Sr2Ir3Ge (R-3m) / PBEsol / energy of formation: -0.35 eV per atom
1T-PtS2 (P-3m1), +2.25% shear strain between [1-100] and [0001] / rev-vdW-DF2 / energy relative to the unstrained cell: 1.011 meV/atom / shear stress: 0.779 GPa